First-principles data

Q: What does r2SCAN-D4/SMD//B3LYP-D4 give for the aq. reaction producing CH₄ + SiF₃(OH) from SiF₂(OH)(CH₃) + HF (un-ionized molecules at 1 M in pure water, without explicit solvation) (remark: checked against only a few measurements; the continuum hydrates HF too weakly)?
A: The ΔrG(25 °C) is -116.0 kJ/mol.

Q: What does DLPNO-CCSD(T)/CBS//B3LYP-D4 plus ωB97M-V/SMD solvation give for the aq. reaction producing SiH₂(OH)₂ + SiH₃(OH) from H₂O + SiH₂(OH)(OSiH₃) (un-ionized molecules at 1 M in pure water, without explicit solvation) (remark: checked against only a few measurements)?
A: The ΔrG(25 °C) is 7.5 kJ/mol.

Q: What does r2SCAN-D4/SMD//B3LYP-D4 give for the aq. reaction producing NH₃ + HfF(OH)₃ from HF + Hf(OH)₃(NH₂) (un-ionized molecules at 1 M in pure water, without explicit solvation) (remark: checked against only a few measurements; the continuum hydrates HF too weakly)?
A: The ΔrG(25 °C) is -132.4 kJ/mol.

Task: estimate the DLPNO-CCSD(T)/CBS//B3LYP-D4 plus ωB97M-V/SMD solvation result for the aq. reaction producing CH₃COOH + Ge(OH)(GeH₃)₂(OSiH₃) from CH₃C(O)OOH + Ge(OH)(GeH₃)₂(SiH₃) (un-ionized molecules at 1 M in pure water, without explicit solvation) (remark: checked against only a few measurements).
Answer: ΔrG(25 °C) -450.6 kJ/mol